CaRhPtAl5 [Imm2] by r2SCAN -> reflectance (λ = 450 nm) 53 %, reflectance (λ = 550 nm) 54 %, reflectance (λ = 633 nm) 58 %, reflectance (λ = 650 nm) 59 %
Ba3Bi2Te2S4 [R-3m, #166] by r²SCAN shifted to the HSE06 gap + SOC -> long-wavelength refractive index 3.41, high-frequency dielectric constant 11.6, refractive index n (λ = 589 nm) 3.55, double refraction at long wavelengths 0.610, birefringence (λ = 589 nm) 0.003, direct optical absorption onset E_onset at 1 μm⁻¹ 0.43 eV
Ca3Ir4Al7 [C2/m, #12] by r2SCAN -> Fermi-level density of states g(E_F) in the presence of SOC 0.42 per eV per atom, atomization energy per atom with SOC 4.77 eV/atom
strontium metaniobate [P-31m, #162] by r²SCAN shifted to the HSE06 gap -> long-wavelength refractive index 2.03, high-frequency dielectric constant 4.11, refractive index n (λ = 589 nm) 2.08, double refraction at long wavelengths 0.136, birefringence (λ = 589 nm) 0.151, Abbe number (ν_d) 29